{"formula": "bond scission of adsorbed CH₃CHC(O)CHCHCHC that gives CH₃CHC(O)CCHCHC* and H* on iridium (111)", "xc": "harmonic transition-state theory on RPBE//rev-vdW-DF2", "log10(k_1/s⁻¹), forward step, T = 200 °C": 7.7, "log10(k_1/s⁻¹), forward step, T = 300 °C": 8.7, "log10(k_1/s⁻¹), forward step, T = 400 °C": 9.4, "lg(k_rev/s⁻¹) at 300 °C, site-normalised, unit coverages": 8.3}